formula  space group  case  experiment  theory  remark  electron affinity [eV]
beta-Ga2O3  C2/m  (001) surface, 17.1 Å film  Ga2O3 (C2/m): electron affinity 4 eV (approximate)  PBE  -  5.80
alpha-OPb  P4/nmm, No. 129  2D sheet, 3 layers thick  -  r2SCAN+rVV10  -  2.41
HfO4Si  Cmmm, No. 65  (010) surface, 13.0 Å thick film  -  r2SCAN+D3(BJ)-ATM  -  5.34
K4P2Zn  R-3m, No. 166  (11-20) surface, 5.7 Å thick film  -  PBE+D3  -  1.55
γ-NOTa  -  (001) surface, 12.9 Å thick film  -  PBE  -  4.35
CaMoO4  -  (001) thin film, with a thickness of about 8 Å  -  r2SCAN  -  4.07
ordered W0.5Mo0.5O3  Pmn21, No. 31  2D sheet, 3 layers thick  -  rVV10  doubtful  6.97
Mg3P2  P-3m1, No. 164  (11-20) surface, 12.4 Å thick film  -  PBE  -  3.32
PtTe2  -  bismuth dopant on a platinum site (Bi(Pt)) in a sheet, on 1 of 12 sublattice sites  -  HSE06  -  4.79
TeZn  -  (10-10) thin film, with a thickness of about 11 Å  -  PBEsol  -  3.47
ordered PbS0.6Se0.2Te0.2  R3m, No. 160  (11-20) surface, 4.3 Å thick film  -  PW91  -  3.06
Si-I  -  (001) surface, H-passivated thin film, t = 4.1 Å  -  LAK  -  3.16
GeS  -  neutral sulfur-on-germanium antisite (S(Ge)) in a sheet, cell size N_atoms = 32  -  PBE  doubtful  3.50
Cs2Se  Pnma, No. 62  (001) surface, 10.7 Å thick film  -  HSE06@PBE  -  1.06
K2NaAlAs2  Ibam  (010) surface, 7.6 Å film  -  HSE06@PBE  -  1.18
ordered GeS0.5Se0.5  P21/m, No. 11  2D sheet, thickness 1 layer  -  PBE  -  3.32
Hg2SeTe  Pmc21  (010) surface, 7.7 Å film  -  r2SCAN+D3(BJ)  -  4.44
MoSSe  -  2D sheet  -  PBE  doubtful  4.33
ordered Ga0.4Al0.6As  Cm, No. 8  (11-20) surface, 6.0 Å thick film  -  r2SCAN  -  4.88
ordered Mg0.2Cd0.2Zn0.6Se  Imm2, No. 44  (100) surface, 6.1 Å thick film  -  BLYP  -  3.37
Cl4GaLi  C2/m, No. 12  2D sheet, 2 layers thick  -  HSE06@PBE  -  4.15
BiMnSbTe4  R3m, No. 160  2D sheet, 2 layers thick  -  PBE+D3(BJ)  -  4.08
BInP2  R3m, No. 160  (11-20) surface, 7.3 Å thick film  -  optB86b-vdW  -  4.53
Cl6Cs2Te  Fm-3m, No. 225  (111) surface, 17.4 Å thick film  -  rSCAN  -  3.47